Simulation summary

* 2H-PbI₂, -3.6% biaxial strain in the (0001) plane: HSE06@PBE calculated minimum vertical band gap 2.840 eV [expt.: unstrained PbI2 (hexagonal, P-3m1): band gap = 2.57 eV]
* ordered Zn₀.₅Cd₀.₅Sc₂O₄ [F4̄3m]: PBEsol volume 12.3 Å³ per atom
* MnCoPt3Ni3 [P-4m2], -2.25% biaxial strain in the (001) plane: LDA lattice strain perpendicular to the (001) planes 2.462 %
* Fe5CoNi2B8 [Pm]: MACE-MPA-0 (machine-learned potential) (remark: without LO-TO splitting) ω_max(Γ) 692 cm^-1
* ordered Sn₀.₇₅Si₀.₂₅O₂ [R3̄], on the lattice of Sn3GeO8: PBEsol (remark: without LO-TO splitting) ω_max(Γ) 644 cm^-1
* SrPb₃ [Pm3̄m]: PBE formation energy from the elements -0.36 eV per atom
* Y2SSe2 [P-6m2]: PBE (remark: doubtful: it includes the strain energy of another functional's geometry) formation energy from the elements -1.72 eV per atom
* ordered Ta₁.₅Nb₁.₅C₂ [P3m1]: LDA formation energy from the elements -0.40 eV per atom